Calculated properties

formula  symmetry  system  method  ΔH_f [eV per atom]
Bi2S3Sb2Te3  Cm  atomically thin sheet, 1 layer  PBE+D3(BJ)  -0.2